Calculated properties

Task: estimate the r2SCAN+rVV10 result for InPSe₂S₂ (No. 5).
Answer: electron effective mass along [010] 0.70 mₑ, m_e* at 22° from a 0.97 mₑ and m_e* at 22° from the ab-plane normal 1.1 mₑ

Q: What does r2SCAN+U give for NdCrTeO₆ (No. 163)?
A: The mean Bader basin volume V_Bader of Nd is 17.2 Å3, the mean Bader basin volume V_Bader of Cr is 7.7 Å3, the mean Bader basin volume V_Bader of Te is 8.4 Å3 and the mean Bader basin volume V_Bader of O is 14.0 Å3.